Computed values

When triclinic Br6S8Ta3 (P-1, #2) is calculated with r2SCAN+rVV10, the ΔEf is -0.84 eV atom⁻¹.

When triclinic C13H10N2O3 (P-1, #2) is calculated with r2SCAN+rVV10, the mean atomic volume is 9.4 Å³/atom.

When monoclinic AlFeY4 (C2/m, #12) is calculated with r2SCAN meta-GGA, the C11 is 95.1 GPa, the C12 is 28.1 GPa, the C13 is 36.2 GPa, the C22 is 67.9 GPa, the C23 is 32.3 GPa and the C33 is 79.3 GPa.

We ran r2SCAN+rVV10 on Sb3As2 (R-3m) and found that its ΔEf is 0.07 eV atom⁻¹.

When HfRu4Sn3 (I4/mmm) is calculated with r2SCAN meta-GGA, the ε′(633 nm) is 13 and the optical dielectric constant (imaginary part, 633 nm) is 19.

When orthorhombic Co5LaP2 (Immm, #71) is calculated with r2SCAN meta-GGA, the number of electrons in occupied 5d states per La atom is 2.5, the occupied La 5d band center relative to the Fermi level is -2.94 eV, the number of electrons in occupied 4f states per La atom is 0.2, the occupied La 4f band center relative to the Fermi level is -1.81 eV, the number of electrons in occupied 3d states per Co atom is 7.9 and the occupied Co 3d band center relative to the Fermi level is -1.92 eV.

We ran r2SCAN meta-GGA on monoclinic Co5Ru (Cm, #8) and found that its calculated band gap is 0.00 eV.

When tetragonal As2LaRh2 (I4/mmm, #139) is calculated with r2SCAN meta-GGA, the ε2 at 3 eV excluding the intraband (Drude) term is 9.0 and the ε2 at 5 eV excluding the intraband (Drude) term is 8.3.

When orthorhombic In5ScY6 (Immm, #71) is calculated with r2SCAN meta-GGA, the number of electrons in occupied 4d states per Y atom is 2.1, the occupied Y 4d band center relative to the Fermi level is -1.70 eV, the number of electrons in occupied 3d states per Sc atom is 1.8, the occupied Sc 3d band center relative to the Fermi level is -0.74 eV, the number of electrons in occupied 5s states per In atom is 1.2 and the occupied In 5s band center relative to the Fermi level is -5.78 eV.

When monoclinic AlGaSe3 (Cc, #9) is calculated with r2SCAN+rVV10, the shear modulus G is 24.6 GPa, the Young's modulus is 60.8 GPa, the lateral contraction ratio ν is 0.24, the D_calc is 4.50 g/cm3, the K is 38.0 GPa and the universal elastic anisotropy index is 1.0.

We ran r2SCAN meta-GGA on TmFe4Si2 (Pnnm) (remark: metallic, and in good metals electrons carry most of the heat) and found that its K/G is 1.87, its longitudinal sound velocity vL is 5.69 km/s, its shear wave velocity is 3.18 km/s, its mean acoustic wave velocity is 3.54 km/s, its ΘD is 438 K and its minimum lattice thermal conductivity is 1.2 W m⁻¹ K⁻¹.

When LuAl (Pbcm) is calculated with r2SCAN meta-GGA, the reflectance (λ = 450 nm) is 52 %, the reflectance (λ = 550 nm) is 56 %, the reflectance (λ = 633 nm) is 59 % and the reflectance (λ = 650 nm) is 60 %.

We ran r2SCAN+U on CuWO4 (P-1) and found that its principal EFG component Vzz at the Cu site is -15.2 ×10²¹ V/m², its η of the EFG at Cu is 0.08, its Cu quadrupolar coupling constant CQ (absolute value) is 80.6 MHz, its max. NQR freq. (Cu) is 40.4 MHz, its principal EFG component Vzz at the W site is -21.0 ×10²¹ V/m² and its η of the EFG at W is 0.75.

We ran r2SCAN meta-GGA on triclinic Ag2AlF6Pd (P-1, #2) and found that its C11 is 119 GPa, its C12 is 80.3 GPa, its C13 is 60.7 GPa, its C22 is 112 GPa, its C23 is 52.0 GPa and its C33 is 77.1 GPa.

When Ti5Fe4Zn (P4/mmm) is calculated with r2SCAN meta-GGA, the ΔEf is -0.22 eV atom⁻¹.

We ran r2SCAN meta-GGA on recoil-free γ-ray resonance absorption by tin-119 in hexagonal SnYZn (P6_3/mmc, #194) and found that its tin isomer shift referenced to SnO2 or CaSnO3 is 1.69 mm/s, its Sn Mössbauer ΔEQ is 0.36 mm/s, its principal EFG component Vzz at the Sn site is -4.40 ×10²¹ V/m² and its η of the EFG at Sn is 0.00.